First-principles data

Calculations on KTlCl2 (Fm-3m) with r²SCAN+rVV10 (remark: without LO-TO splitting) yield an ω_max(Γ) of 146 cm-1.
Calculations on K₅Ti₃O₆F₅ (P2₁) with r²SCAN+rVV10 (remark: without LO-TO splitting) yield an ω_max(Γ) of 684 cm-1.
With r²SCAN+rVV10, we obtain for NaOH·2H₂O (Amm2) (remark: without LO-TO splitting) an ω_max(Γ) of 3764 cm-1.
With r²SCAN+rVV10, we obtain for Janus SnSeS (P3m1) (remark: without LO-TO splitting) an ω_max(Γ) of 318 cm-1.
Calculations on TlInS₂ (Fd3̄m) with r²SCAN+rVV10 (remark: without LO-TO splitting) yield an ω_max(Γ) of 278 cm-1.
With DFT-r2SCAN, we obtain for LiNbWO6 (R3) (remark: without LO-TO splitting) an ω_max(Γ) of 975 cm-1.
With r²SCAN+rVV10, we obtain for ReTe₂ (F4̄3m) (remark: without LO-TO splitting) an ω_max(Γ) of 262 cm-1.
Calculations on Li₂SrNF (Cmcm) with r²SCAN+rVV10 (remark: without LO-TO splitting) yield an ω_max(Γ) of 607 cm-1.
Calculations on Ba₂CaF₆ (P6̄2m) with DFT-r2SCAN (remark: without LO-TO splitting) yield an ω_max(Γ) of 377 cm-1.
With DFT-r2SCAN, we obtain for HfTi₂S₆ (P2₁/m) (remark: without LO-TO splitting) an ω_max(Γ) of 372 cm-1.
Calculations on Bi₂TiMoO₈ (C2) with DFT-HSE06 (remark: without LO-TO splitting) yield an ω_max(Γ) of 874 cm-1.
With DFT-r2SCAN, we obtain for BaZnF₄ (I4₁/a) (remark: without LO-TO splitting) an ω_max(Γ) of 481 cm-1.
Calculations on NbS2ICl (P-1) with r²SCAN+rVV10 (remark: without LO-TO splitting) yield an ω_max(Γ) of 588 cm-1.
Calculations on Cs₂K₅O₂I₃ (I4/mmm) with r²SCAN+rVV10 (remark: without LO-TO splitting) yield an ω_max(Γ) of 323 cm-1.
Calculations on ScNiP (F4̄3m) with r²SCAN+rVV10 (remark: without LO-TO splitting) yield an ω_max(Γ) of 319 cm-1.
Calculations on K2NiF4-type Sr₂ZrO₄ with DFT-r2SCAN (remark: without LO-TO splitting) yield an ω_max(Γ) of 595 cm-1.
Calculations on Hg2WO2(TeO3)2 (C2/c) with DFT-HSE06 (remark: without LO-TO splitting) yield an ω_max(Γ) of 977 cm-1.
With DFT-HSE06, we obtain for CsLu(CO3)2 (R-3m) (remark: without LO-TO splitting) an ω_max(Γ) of 1475 cm-1.
Calculations on TlBeF₃ (Cmc2₁) with DFT-r2SCAN (remark: without LO-TO splitting) yield an ω_max(Γ) of 877 cm-1.
With DFT-r2SCAN, we obtain for NaAg₂Cl₃ (I4/mmm) (remark: without LO-TO splitting) an ω_max(Γ) of 189 cm-1.
With r²SCAN+rVV10, we obtain for BaNiO₂ (Cmcm) (remark: without LO-TO splitting) an ω_max(Γ) of 609 cm-1.
Calculations on LaP₃O₉ (C2/m) with DFT-r2SCAN (remark: without LO-TO splitting) yield an ω_max(Γ) of 1262 cm-1.
With r²SCAN+rVV10, we obtain for Be(BF₄)F (Cc) (remark: without LO-TO splitting) an ω_max(Γ) of 1323 cm-1.
With r²SCAN+rVV10, we obtain for K₃OCl (Pnma) (remark: without LO-TO splitting) an ω_max(Γ) of 340 cm-1.